DFT results

[PET-MAD-S 1.6 (machine-learned potential)] tetragonal BaGa4 intermetallic (I4/mmm), (100) slab, film 9.1 angstroms in thickness: surface energy σ = 0.77 J/m2
[HSE12] tetragonal calcium indium arsenide CaInAs (P4/nmm): theoretical energy band gap = 0.00 eV